Simulation summary

Q: What does r²SCAN+U give for Fr1 O8 S2 V1 [P-3]?
A: The 3d-projected electron count per V site in the occupied bands is 3.0, the centroid of the occupied V 3d PDOS (E_VBM = 0) is -2.22 eV, the 3p-projected electron count per S site in the occupied bands is 1.2, the centroid of the occupied S 3p PDOS (E_VBM = 0) is -7.50 eV, the 2p-projected electron count per O site in the occupied bands is 4.9 and the centroid of the occupied O 2p PDOS (E_VBM = 0) is -4.23 eV.